Computed values

At the r2SCAN+rVV10 on rev-vdW-DF2 geometries level, an ordered monolayer of the alkyne C20H38 (R-C≡CH → RCC* + ½ H2, R = octadecyl) on clean TiN(100) surface (grafting density 4.48 molecules/nm², 2 per simulation cell) (remark: this kind of calculation missed its lab check; such changes were mostly too negative) shows a ΔWF upon coating of 0.81 eV.
At the r2SCAN+rVV10 on rev-vdW-DF2 geometries level, an ordered monolayer of the phosphonic acid C11H23O3P (R-PO(OH)2 → RPO3H* + H*, R = undec-10-enyl, H* on a surface anion) on clean wurtzite ZnO(10-10) (grafting density 2.39 molecules/nm², 2 per simulation cell) (remark: this kind of calculation missed its lab check; such changes were mostly too negative; protons moved, so the layer isn't quite the equation's product) shows a work function change upon coating (vacuum level shift, no band bending) of 0.12 eV.
At the optB88-vdW on rev-vdW-DF2 geometries level, an ordered monolayer of the thiol C12H26S (R-SH → RS* + H*, R = dodecyl, H* on a surface anion) on clean β-Ga2O3(010) (grafting density 2.91 molecules/nm², 2 per simulation cell) (remark: this kind of calculation missed its lab check; such changes were mostly too negative) shows a work function change upon coating (vacuum level shift, no band bending) of -1.26 eV.
According to r2SCAN+rVV10 on rev-vdW-DF2 geometries, an ordered monolayer of the alkyne C12H5F17 (Si-H* + R-C≡CH → Si-CH=CHR*, R = 1H,1H,2H,2H-perfluorodecyl) on hydrogen-terminated silicon (110) surface with a single hydrogen atom on every outermost silicon atom (grafting density 2.39 molecules/nm², 1 per simulation cell) (remark: this kind of calculation missed its lab check; such changes were mostly too negative) has a work function change upon coating (vacuum level shift, no band bending) of 0.53 eV.
According to rev-vdW-DF2, an ordered monolayer of the phosphonic acid C11H25O4P (R-PO(OH)2 → RPO3H* + ½ H2, R = 11-hydroxyundecyl) on clean RuAl(110) surface (grafting density 3.19 molecules/nm², 2 per simulation cell) (remark: this kind of calculation missed its lab check; r2SCAN+rVV10's magnetism here may be an artefact; such changes were mostly too negative) has a ΔWF upon coating of -0.68 eV.
According to rev-vdW-DF2, an ordered monolayer of the carboxylic acid C5H10O2 (R-COOH → RCOO* + H*, R = butyl, H* on a surface anion) on bare rutile GeO2(110) (2.8 molecules per nm², 1 per cell) (remark: this kind of calculation missed its lab check; sensitive to the slab's thickness; such changes were mostly too negative) has a work function change upon coating (vacuum level shift, no band bending) of -2.46 eV.
At the optB88-vdW on rev-vdW-DF2 geometries level, an ordered monolayer of the thiol C11H24S (R-SH → RS* + ½ H2, R = undecyl) on bare Al(111) (4.84 molecules per nm², 1 per cell) (remark: this kind of calculation missed its lab check; such changes were mostly too negative; noisy by about 0.05 eV; a thicker slab binds a little more weakly) shows a ΔWF upon coating of -0.86 eV.
At the BEEF-vdW on rev-vdW-DF2 geometries level, an ordered monolayer of the phosphonic acid C12H11O3P (R-PO(OH)2 → RPO3H* + H*, R = biphenyl-4-yl, H* on a surface anion) on (-111) face of bare monoclinic ZrO2 (grafting density 4.51 molecules/nm², 2 per simulation cell) (remark: this kind of calculation missed its lab check; such changes were mostly too negative; a proton has passed between the heads, so the equation gives their average form) shows a work function change upon coating (vacuum level shift, no band bending) of -1.25 eV.
At the r2SCAN+rVV10 on rev-vdW-DF2 geometries level, an ordered monolayer of the carboxylic acid C3H6O2 (R-COOH → RCOO* + ½ H2, R = ethyl) on clean Pt(111) (grafting density 5 molecules/nm², 1 per simulation cell) (remark: this kind of calculation missed its lab check; such changes were mostly too negative) shows a ΔWF upon coating of -2.17 eV.
At the optB88-vdW on rev-vdW-DF2 geometries level, an ordered monolayer of the sulfonic acid C8H18O3S (R-SO3H → RSO3* + H*, R = octyl, H* on a surface anion) on bare hexagonal La2O3(0001) (4.99 molecules per nm², 2 per cell) (remark: this kind of calculation missed its lab check; such changes were mostly too negative; includes a rearrangement of the surface) shows a work function change upon coating (vacuum level shift, no band bending) of -1.59 eV.
According to optB88-vdW on rev-vdW-DF2 geometries, an ordered monolayer of the thiol C6H6S (R-SH → RS* + H*, R = phenyl, H* on a surface anion) on clean AlN(10-10) surface (grafting density 3.24 molecules/nm², 1 per simulation cell) (remark: this kind of calculation missed its lab check; such changes were mostly too negative) has a work function change upon coating (vacuum level shift, no band bending) of -0.45 eV.
At the rev-vdW-DF2 level, an ordered monolayer of the carboxylic acid C7HF5O2 (R-COOH → RCOO* + H*, R = pentafluorophenyl, H* on a surface anion) on uncovered (110) surface of TiO2 with the rutile structure (grafting density 2.61 molecules/nm², 1 per simulation cell) (remark: this kind of calculation missed its lab check; sensitive to the slab's thickness; such changes were mostly too negative) shows a work function change upon coating (vacuum level shift, no band bending) of -0.64 eV.
According to BEEF-vdW on rev-vdW-DF2 geometries, an ordered monolayer of the thiol C11H22S (R-SH → RS* + ½ H2, R = undec-10-enyl) on clean Rh(111) (grafting density 5.36 molecules/nm², 1 per simulation cell) (remark: this kind of calculation missed its lab check; such changes were mostly too negative) has a ΔWF upon coating of -1.42 eV.
According to optB88-vdW on rev-vdW-DF2 geometries, an ordered monolayer of the thiol C12H26S (R-SH → RS* + H*, R = dodecyl, H* on a surface anion) on bare tetragonal SrTiO3(001), TiO2-ended (grafting density 3.3 molecules/nm², 1 per simulation cell) (remark: this kind of calculation missed its lab check; such changes were mostly too negative) has a work function change upon coating (vacuum level shift, no band bending) of 0.21 eV.
At the optB88-vdW on rev-vdW-DF2 geometries level, an ordered monolayer of the phosphonic acid C11H26NO3P (R-PO(OH)2 → RPO3H* + ½ H2, R = 11-aminoundecyl) on clean Mo(110) (grafting density 4.09 molecules/nm², 2 per simulation cell) (remark: this kind of calculation missed its lab check; such changes were mostly too negative; noisy by about 0.05 eV) shows a ΔWF upon coating of -2.88 eV.
According to BEEF-vdW on rev-vdW-DF2 geometries, an ordered monolayer of the aminosilane C15H33NSi (O-H* + R-SiMe2(NMe2) → O-SiMe2R* + HNMe2, R = undec-10-enyl) on hydroxylated α-Al2O3(0001), with 15.3 bridging OH per nm² (2.04 molecules per nm², 2 per cell) (remark: this kind of calculation missed its lab check; such changes were mostly too negative) has a work function change upon coating (vacuum level shift, no band bending) of 0.54 eV.